{"formula": "step in which adsorbed CH₃C(C)CHC(CH₂)CH₃ and adsorbed O react to give adsorbed CH₃C(C)CHC(CH)CH₃ and adsorbed OH on Ru(0001)", "xc": "r²SCAN+rVV10//rev-vdW-DF2", "remark": "the same calculation in rev-vdW-DF2 missed its lab check", "activation energy relative to the separately adsorbed reactants [eV]": 1.59}
{"formula": "step in which adsorbed CH₂CHC(O)CHCHC and adsorbed O react to give adsorbed CH₂CHC(O)CHCC and adsorbed OH on Rh(211)", "xc": "rev-vdW-DF2", "remark": "this method missed its lab check", "activation energy relative to the separately adsorbed reactants [eV]": 1.29}
{"formula": "reaction Mo((CH3)3CN)2(N(CH3)2)2* + O* → Mo((CH3)3CN)2(CH3NCH2)(N(CH3)2)* + OH* on Mo(110)", "xc": "RPBE//rev-vdW-DF2", "activation energy relative to the separately adsorbed reactants [eV]": 1.54}
{"formula": "the reaction Ir(EtCp)(CO)2* + O* → Ir(cyclo[C(CHCH3)CHCHCHCH])(CO)2* + OH* on Ir(111)", "xc": "RPBE//rev-vdW-DF2", "activation energy relative to the separately adsorbed reactants [eV]": 1.14}